| Compound | Symmetry | System | Method | Remark | Result |
|---|---|---|---|---|---|
| monoclinic HfO2 | - | Br-for-O substitution (Br_O), charge +3, on the O site with 3 Hf at 2.04 to 2.14 Å, atom: Hf with 6 O at 1.99 to 2.30 Å and 1 Br at 2.55 Å, 2.4 Å from the defect | HSE06 ΔSCF on r²SCAN geometries | such values missed their lab check, which had only other elements; the frozen core may make Hf's shifts 10 to 20% too large | Hf 4f core-level binding energy shift from the defect-free crystal 0.84 eV |
| HfO4Zr | Pc, #7 | C–F defect pair (C_O–F_O), polar orthorhombic phase, Hf and Zr in alternate (001) planes, charge -3, on the O site with 2 Hf at 2.12 to 2.24 Å and 2 Zr at 2.15 to 2.26 Å and the O site with 2 Hf at 2.04 to 2.13 Å and 1 Zr at 2.17 Å, atom: Hf with 5 O at 2.08 to 2.28 Å, 1 C at 2.11 Å and 1 F at 2.43 Å, 2.1 Å from the defect | r²SCAN ΔSCF | such values missed their lab check, which had only other elements; the frozen core may make Hf's shifts 10 to 20% too large | Hf 4f core-level binding energy shift from the defect-free crystal -1.18 eV; initial-state component of the hafnium 4f XPS chemical shift, referenced to the defect-free host -0.84 eV; final-state contribution to the Hf 4f core-level shift relative to the perfect crystal -0.34 eV |
| m-HfO2(001) on a-SiO2 | - | Hf atom (bonded to 6 O at 2.10 to 2.52 Å and 1 Hf at 3.81 Å; 1.9 Å from the defect's centre; 1.4 Å into the monoclinic HfO2 from the interface) at an O vacancy (charge -1; spin moment 1 μB; 1.5 Å into the monoclinic HfO2 from the interface) in a stack | HSE06 ΔSCF | atoms' shifts narrowly missed their lab check; one small model of the interface; the mean of any spin-split line; the frozen core made Hf's shifts 21% too large in test molecules | Hf 4f core-level shift relative to the mean binding energy inside the defect-free monoclinic HfO2 -1.48 eV |